Calculated properties

orthorhombic hafnium oxide in Pca21, iron-on-hafnium substitution / r²SCAN (remark: this charge state isn't settled) / Bader charge of the Fe atom (defect charge -4) 0.61 e
hexagonal lanthanum oxide in P-3m1, iron-on-lanthanum substitution / r²SCAN / Bader charge of the Fe atom (defect charge -3) 0.41 e
diamond cubic silicon, iron substitutional / r²SCAN (remark: may be far off, from a poor partition) / Bader charge of the Fe atom (defect charge +1) 0.16 e